DFT results

When β-NiAl is calculated with PBEsol+DMFT, the largest screened d-shell local moment in the paramagnetic phase is 0.031 μB, the largest instantaneous d-electron local moment is 0.929 μB and the QP mass enhancement is 1.155.
When Co2PtNi [P4/mmm, No. 123] ((001) plane strained biaxially by -1.6%) is calculated with PBEsol+DMFT, the largest screened d-shell local moment in the paramagnetic phase is 1.160 μB, the largest instantaneous d-electron local moment is 1.734 μB and the QP mass enhancement is 2.826.
When MgCrCo2B4 [Pmmm, No. 47] is calculated with PBEsol+DMFT, the largest screened d-shell local moment in the paramagnetic phase is 0.197 μB, the largest instantaneous d-electron local moment is 1.841 μB and the QP mass enhancement is 1.341.
When CoPtPd2 [I-4m2, No. 119] is calculated with PBEsol+DMFT, the largest screened d-shell local moment in the paramagnetic phase is 1.836 μB and the largest instantaneous d-electron local moment is 1.988 μB.
When FeIr4 [C2/m, No. 12] ((001) plane strained biaxially by -2%) is calculated with PBEsol+DMFT, the largest screened d-shell local moment in the paramagnetic phase is 1.083 μB, the largest instantaneous d-electron local moment is 2.098 μB and the QP mass enhancement is 1.595.
We ran PBEsol+DMFT on Sc2MnCuSn4 [Amm2, No. 38] and found that its largest screened d-shell local moment in the paramagnetic phase is 2.206 μB and its largest instantaneous d-electron local moment is 2.743 μB.
We ran PBEsol+DMFT on CdCrRh2 [P4/mmm, No. 123] and found that its largest screened d-shell local moment in the paramagnetic phase is 1.044 μB, its largest instantaneous d-electron local moment is 2.332 μB and its QP mass enhancement is 1.709.
We ran PBEsol+DMFT on L12 Ni3In (shear strain of +3% between the [001] and [110] directions) and found that its largest screened d-shell local moment in the paramagnetic phase is 0.202 μB, its largest instantaneous d-electron local moment is 1.000 μB and its QP mass enhancement is 1.897.
When MnGe4S5 [I4] (on the lattice of MnGe4Se5) is calculated with PBEsol+DMFT, the largest screened d-shell local moment in the paramagnetic phase is 4.758 μB and the largest instantaneous d-electron local moment is 4.785 μB.
When VWTa2C4 [R-3m] is calculated with PBEsol+DMFT, the largest screened d-shell local moment in the paramagnetic phase is 0.189 μB, the largest instantaneous d-electron local moment is 1.774 μB and the QP mass enhancement is 1.099.
We ran PBEsol+DMFT on VCu3 [P6_3/mmc, No. 194] and found that its largest screened d-shell local moment in the paramagnetic phase is 3.035 μB and its largest instantaneous d-electron local moment is 3.350 μB.
When Hf4TiS5Se5 [P3m1, No. 156] ((0001) in-plane biaxial strain of +2%, no out-of-plane cell relaxation) is calculated with PBEsol+DMFT, the largest screened d-shell local moment in the paramagnetic phase is 0.000 μB and the largest instantaneous d-electron local moment is 1.421 μB.
When Mn2Fe2PtNi3 [C2/m] is calculated with PBEsol+DMFT, the largest screened d-shell local moment in the paramagnetic phase is 3.200 μB and the largest instantaneous d-electron local moment is 3.441 μB.
We ran PBEsol+DMFT on LaCo [P6_3/mmc, No. 194] ((0001) plane strained biaxially by -1%) and found that its largest screened d-shell local moment in the paramagnetic phase is 0.429 μB, its largest instantaneous d-electron local moment is 1.466 μB and its QP mass enhancement is 1.769.
We ran PBEsol+DMFT on FeCoPtNi [Pmmm, No. 47] and found that its largest screened d-shell local moment in the paramagnetic phase is 2.513 μB and its largest instantaneous d-electron local moment is 2.758 μB.
When NiZn2O4 [Imma] (-0.75% biaxial strain in the (010) plane) is calculated with PBEsol+DMFT, the largest screened d-shell local moment in the paramagnetic phase is 0.304 μB, the largest instantaneous d-electron local moment is 1.233 μB and the QP mass enhancement is 1.257.